[r²SCAN molecular dynamics] AlSb (F-43m), recoiling Al atom, bonded to 4 Sb, 144-atom cell at 0 K, kicked about 3° off [110], 38° from pointing at a bonded neighbour, on a line that passes 0.2 Å from the Al atom 4.4 Å ahead, one trajectory after a recoil of 11.9 eV: time to peak potential energy = 167.4 fs, PKA displacement at the potential energy maximum = 5.72 Å, minimum Al–Al pair separation r_min attained in the simulation box = 2.24 Å, minimum Al–Sb distance reached in the cell = 2.01 Å, minimum Sb–Sb pair separation r_min attained in the simulation box = 2.65 Å